MgAg$_{2}$SnTe$_{4}$ in I$\bar{4}$, tetragonal, +2.4% [100] uniaxial strain, lateral dimensions fixed by PBEsol → elastic strain energy 3.040 meV per atom, σ (uniaxial, tension positive) 1.230 GPa
Pt$_{3}$Al in Pm$\bar{3}$m, cubic, -1.5% uniaxial strain parallel to [111] by MEAM (force field) → elastic strain energy 2.584 meV per atom, σ (uniaxial, tension positive) -3.837 GPa